We ran r²SCAN+rVV10 on Pna21 MgSiN2(120) on P63/mmc AgAlO2(11-20) and found that its work of separation per unit area is 2.55 J/m2, its shortest interatomic distance across the interface is 1.71 angstrom and its potential step due to the interface dipole is 0.416 eV.